First-principles data

tetragonal CaSnTe$_2$ (P4/mmm, #123) was studied in GLLB-SC, where its orientationally averaged effective hole mass (harmonic average) equals 0.053 m_e.
Heusler TiNi$_2$Ga (Fm$\bar{3}$m, #225) was studied in DFT-PBEsol, where its c$_{44}$ equals 102.9 GPa, its ν$_{VRH}$ equals 0.357, its polycrystalline P-wave velocity equals 5.754 km/s, its transverse acoustic velocity v$_T$ in polycrystalline form equals 2.712 km/s and its θ$_D$^el equals 394.0 K.
Within PET-MAD-S 1.6 (machine-learned potential), Y2ScAlN4 (C2/m) (-1% uniaxial strain along [010]) is found to have an E(ε) − E(0) of 0.982 meV/atom and a uniaxial normal stress (compression negative) of -2.669 GPa.
tetragonal Pt$_6$CuSb (I4/mmm, #139) was studied in DFT-r2SCAN, where its electronic density of states near the Fermi level (within about 0.4 eV) equals 0.692 states/eV per atom.
monoclinic CaGe$_2$O$_5$ (at a pressure of 4 GPa) was studied in DFT-PBEsol, where its average electron effective mass equals 0.35 m_e.
Within PET-OMat-S+D3(BJ) (machine-learned potential), trigonal Hf$_2$SnS$_5$Se (P3m1, #156) is found to have an atomic volume of 22.3 A^3/atom.
CsRbAgP (P21/m) was studied in TASK, where its calculated smallest direct gap equals 1.947 eV.
CrLi2O4Rb (I-42m, no. 121) (spins alternating (101) planes) was studied in DFT-PBEsol (remark: doubtful: the gap is so narrow that the bands may be crossed or inverted), where its calculated electronic band gap equals 0.06 eV.
hexagonal CaAs (P$\bar{6}$2m, #189) was studied in DFT-PBEsol, where its ΔH$_f$ equals -1.09 eV atom⁻¹.
orthorhombic ScCoZn (Imma, #74) was studied in DFT-PBEsol, where its electronic density of states near the Fermi level (within about 0.2 eV) equals 0.705 states/eV per atom.
trigonal Mg$_3$Pb$_3$Se$_2$Te$_4$ (P3m1, #156) was studied in MACE-MPA-0 (machine-learned potential) (remark: without LO-TO splitting), where its top zone-centre optical mode equals 268 cm⁻¹.
Ag2SnCl6 (R-3) (-3% biaxial strain in the (0001) plane) was studied in HSE06+D3(BJ), where its calculated electronic band gap equals 3.25 eV.
Within DFT-HSE06, CsKGe2H6 (Pm) is found to have a crystal density of 2.673 g/cc, an average distance from each atom to its closest neighbor of 1.895 Å, a cell length a of 5.050 Å, a lattice parameter b of 5.764 Å, a c of 7.335 Å and a cell angle beta (conventional cell) of 109.8 degrees.
Within DFT (LDA), monoclinic HfWSe$_4$ (P2/m, #10) (+2.25% equibiaxial strain in (001)) is found to have a calculated electronic band gap of 0.00 eV.
Within PET-OMat-S (machine-learned potential), ZrLiGe (I4/mmm) is found to have a c$_{44}$ of 41.15 GPa, a ν$_{VRH}$ of 0.241, a polycrystalline P-wave velocity of 5.012 km/s, a transverse acoustic velocity v$_T$ in polycrystalline form of 2.927 km/s and a θ$_D$^el of 368.7 K.
Within DFT-r2SCAN, pseudobrookite-type Al$_2$TiO$_5$ (-2.4% equibiaxial strain in (001)) is found to have an orientationally averaged effective hole mass (harmonic average) of 1.208 m_e, an E(ε) − E(0) of 16.09 meV/atom and an average in-plane stress (tensile positive) of -10.51 GPa.